Computed values

HSE06 (partly with r2SCAN force constants) + T-matrix run on cassiterite (tin(IV) oxide), sulfur atom occupying an oxygen lattice site, charge-neutral (remark: not checked against measurements) finished: minimum resonant phonon-scattering frequency, sharp or broad, from the phase shifts δ(ω) = 3.0 THz
PBEsol on r2SCAN geometries run on interstitial Ag solute atom in hydrogen-containing amorphous silicon nitride (SiN:H, 20% H), lowest-energy site per supercell, averaged over supercells (remark: not checked against measurements; the glass is a bond-switching model; the guest binds to a flaw of the glass in some cells; charge or spin leaves the guest in some cells; inside a band) finished: charge-state transition level (1+/2+) referenced to the VBM = -0.53 eV
LAK with a full core hole on r2SCAN geometries run on a-In-Ga-O (cation ratio In:Ga = 1:5), O atom (neighbours Ga at 1.82 Å (which has 5 O), Ga at 1.89 Å (5 O), Ga at 1.92 Å (5 O)), pristine, quenched model 7, 1 eV broadening, energies calibrated against the measured ZnO peak (remark: such values missed their lab check; a learned potential made the glass) finished: O K-edge absorption onset at a cross section of 0.25 Mb = 532.61 eV, E_centroid (O K-edge XAS, 528–548 eV) = 539.71 eV, O K-edge XANES peak energy (peak 1 of 3) = 534.1 eV, O K-edge absorption peak energy (2nd of 3 peaks) = 538.5 eV, O K-edge photoabsorption peak location (no. 3 of 3) = 541.8 eV
r²SCAN run on AlAs (F-43m), Mn on Al's site at the As core of the 30° Shockley partial, Burgers vector 1/6⟨112⟩, line along ⟨110⟩, glide plane (111), core structure: glide set, with its core atoms paired along the line, one defect per 16.1 Å of line (remark: this method missed its lab check in Si; includes the potential of a charged line, which depends on the cell) finished: defect–dislocation binding energy at E_F = E_V + 0.69 eV, positive for attraction = 0.54 eV, defect–dislocation binding energy at E_F = E_V + 1.05 eV, positive for attraction = 0.54 eV
r2SCAN on HSE06 geometries run on hafnium(IV) oxide (#29), fluorine atom occupying an oxygen lattice site adjacent to a fluorine atom occupying an oxygen lattice site, charge -1, spin 1/2, on the O site with 3 Hf at a mean 2.10 Å and the O site with 4 Hf at a mean 2.18 Å, about C1 symmetry, nucleus: Hf with 5 O at 2.10 to 2.21 Å and 2 F at 2.12 to 2.20 Å, 3.44 Å from the atom with the most spin (remark: hardly checked against measurements for such a metal; this charge is never the stable one; the electron may be partly the host's own; the orbital term is left out, and may be large; the isotropic part lacks core polarization) finished: A_iso(¹⁷⁷Hf) = 45.0 MHz, dipolar ¹⁷⁷Hf hyperfine coupling constant T (A∥ = a_iso + 2T) = -3.84 MHz
HSE06 run on an O vacancy near the interface of Al2O3 on In0.5Ga0.5As(110), 1.8 Å into the amorphous Al2O3 from interface 2, the lower (110) face of In0.5Ga0.5As against Al2O3, at a site bonded to 3 Al (remark: one site in one model; shallow levels aren't counted) finished: thermodynamically stable charge state for all Fermi levels in the In0.5Ga0.5As gap = 0.00 e
HSE06 on r2SCAN geometries run on germanium (#227), Ge-site N at a perfect (undissociated) screw dislocation, Burgers vector 1/2⟨110⟩, line along ⟨110⟩, core structure: glide set, reconstructed with a double period, one defect per 16.1 Å of line (remark: not checked against measurements; an electronic state is unsure) finished: most stable charge state at the dislocation core with the Fermi level 48% of the way up the gap = -1 e, most stable charge state in the bulk with the Fermi level 48% of the way up the gap = -1 e, bulk defect level (+1/0) above E_v = 0.34 eV, bulk defect level (0/-1) above E_v = 0.36 eV
HSE06 + transition-state theory with r2SCAN prefactors run on interstitial O in amorphous In-Ga-Zn oxide (In:Ga:Zn = 5:1:3), mean over sites (remark: a learned potential made the glass; not checked against measurements; it may sooner change its charge at most sites; a lower hop is often missed) finished: log10 of the excess oxide-ion jump frequency per second via the lowest-barrier path, q = -2, at 100 °C = 0.5, log10 of the excess oxide-ion jump frequency per second via the lowest-barrier path, q = -2, at 250 °C = 4.3, log10 of the excess oxide-ion jump frequency per second via the lowest-barrier path, q = -2, at 400 °C = 6.4
r2SCAN on HSE06 geometries run on alpha-aluminum(III) oxide, carbon atom occupying an oxygen lattice site adjacent to a hafnium atom occupying an aluminum lattice site, charge 0, spin 1/2, about C1 symmetry, nucleus: C with 3 Al at 1.91 to 2.01 Å and 1 Hf at 2.05 Å, part of the defect and with the most spin (remark: in a test radical the isotropic part was over 25% off the all-electron value) finished: A_iso(¹³C) = 103 MHz, ¹³C anisotropic hyperfine parameter b (A∥ = a + 2b) = 66.0 MHz
rev-vdW-DF2 run on O2 on Ir(211) at an initial Cp coverage of 1.6 nm⁻², in-plane cell area 1.82 nm² (remark: this method missed its lab check on clean surfaces) finished: adsorption energy E_ads (negative = bound) = -2.61 eV
rev-vdW-DF2 run on BH3* → BH2* + H* step on an Rh(111) slab with 2.5 Me-amd per nm² already adsorbed, 1.57 nm² cell, Me-amd: N,N'-dimethylacetamidinate (remark: not checked against measurements) finished: Δ_rE for separately adsorbed species = -0.14 eV
r2SCAN on r2SCAN+rVV10 geometries run on bare CoSi2(111), ending in a Si-Co-Si trilayer, surface Si atom (bonded to 3 Co and 2 Si, and to Cl of the adsorbate; level with the adsorbate-free surface's top heavy atom; one of 2 alike) beside intact adsorbed MoCl5, coverage 0.91 per nm² (remark: at best metastable, as a reacted form is lower) finished: ground-state Bader charge of Si = 0.71 e, net Bader charge of the core-ionized silicon atom, core-hole charge included = -0.19 e, difference between the highest and lowest initial-state Si 2p3/2 shifts of like atoms = 0.21 eV
r2SCAN+rVV10 run on polar o-HfO2 co-doped with cation-site Gd (6.25%) and anion-site F (3.12%), all stresses relaxed to zero, one SQS model Hf30Gd2O62F2, homogeneous (not domain-wall) switching with polar and spacer layers swapped (remark: this method missed its lab check; another path to the same state is lower; real films switch at far lower fields) finished: E_c,int from the path's maximum slope, forward direction = 15.8 MV/cm, ideal coercive field from the steepest point of the switching energy profile, backward = 11.7 MV/cm
rev-vdW-DF2 run on the reaction Pt(CO)2* → Pt(CO)* + CO* on Pt(111) (remark: this method puts whole depositions too far uphill) finished: Δ_rE for separately adsorbed species = -0.20 eV
r²SCAN run on a-Ga-Zn-O (cation ratio Ga:Zn = 5:1), O atom (bonded to 3 Ga; 3.27 Å from the defect) at interstitial H (charge +1; as a hydroxyl; nearest metals Ga at 2.3 Å, Zn at 2.3 Å, Ga at 2.6 Å, Ga at 2.7 Å and Ga at 2.8 Å) (remark: such values missed their lab check; a learned potential made the glass; includes a lasting rearrangement of the glass) finished: ¹⁷O quadrupolar coupling constant C_Q = 4.26 MHz, quadrupolar asymmetry = 0.39
rev-vdW-DF2 run on adsorbed AlCl3 on iPr-dad-precovered (1.2 nm⁻²) Al/Ni-terminated NiAl(110), 1.64 nm² cell, iPr-dad: 1,4-diisopropyl-1,4-diazabutadiene finished: net charge of the adsorbed species by Bader analysis = -0.32 e, Δφ on adsorption = 0.52 eV, largest harmonic frequency of the adsorbed species = 448 cm^-1